Computed values

formula; case; functional; remark; ⁶⁹Ga A-tensor eigenvalue of least magnitude [MHz]; intermediate-magnitude principal value of the ⁶⁹Ga hyperfine tensor [MHz]; gallium-69 hyperfine parameter along the principal axis of strongest coupling [MHz]
GaN (gallium nitride); Be(i)–Mn(Ga) center, charge +2, spin 2, about Cs symmetry, nucleus: Ga with 4 N at 1.93 to 1.97 Å, 3.2 Å from the atom with the most spin, mean of 2 alike; HSE06; the isotropic part lacks core polarization; 15.8; 16.2; 19.6